Simulation summary

According to r2SCAN, a-HfTiOx (Hf:Ti = 60:40) (remark: a learned potential made the glass) has a low-frequency dielectric constant of 20.8.
According to r2SCAN, amorphous silicon scandium oxynitride (Si0.86Sc0.14O1.602N0.218) (remark: a learned potential made the glass) has a per-atom formation energy of -2.723 eV per atom.
According to r2SCAN with HSE06's shift, amorphous In40Sn37Zn23 oxide (remark: a learned potential made the glass) has an index of refraction at 633 nm of 2.112.
At the r2SCAN level, amorphous aluminum lanthanum oxide (La/(Al+La) = 0.23) (remark: a learned potential made the glass) shows a low-frequency dielectric constant of 12.9.
At the r2SCAN level, a-Sb0.32S0.31Se0.28Ge0.09 (remark: a learned potential made the glass) shows a low-frequency dielectric constant of 17.2.
At the r2SCAN level, amorphous Zr67Hf24La9 oxynitride with 23% N (remark: a learned potential made the glass) shows a low-frequency dielectric constant of 26.0.
At the r2SCAN level, amorphous Fe57B20Hf13Co10 (remark: a learned potential made the glass) shows a mass density (ρ) of 9.025 g/cm^3, a CN_avg of 11.9, an average distance between bonded atoms of 2.536 angstrom and an energy of formation ΔE_f of -0.0451 eV per atom.
According to r2SCAN with HSE06's shift, a-Al0.49Hf0.39La0.12Ox (remark: a learned potential made the glass) has a calculated Tauc optical gap of 5.97 eV and an index of refraction at 633 nm of 1.910.
According to r2SCAN, amorphous Sn46Ga35In19 oxide (remark: a learned potential made the glass) has a low-frequency dielectric constant of 14.4.
At the r2SCAN level, a-Ge0.43Te0.36Se0.21 (remark: a learned potential made the glass) shows a low-frequency dielectric constant of 23.2.
At the r2SCAN with HSE06's shift level, amorphous Si53Ge21Al16Ca10 oxide (remark: a learned potential made the glass) shows a calculated Tauc optical gap of 5.60 eV and an index of refraction at 633 nm of 1.542.
According to r2SCAN with HSE06's shift, amorphous aluminum strontium boron oxynitride (Al0.6Sr0.26B0.14O1.27N0.067) (remark: a learned potential made the glass) has a calculated Tauc optical gap of 5.32 eV and an index of refraction at 633 nm of 1.680.